DFT results

| formula | space group | system | method | density of states N(E) averaged over approximately EF ± 0.2 eV [states/eV per atom] | maximum local spin moment [μ_B] |
|---|---|---|---|---|---|
| Co₄PdNi | P3m1 | (112̄0) face, 5.1 Å film | r2SCAN meta-GGA | 0.837 | 2.154 |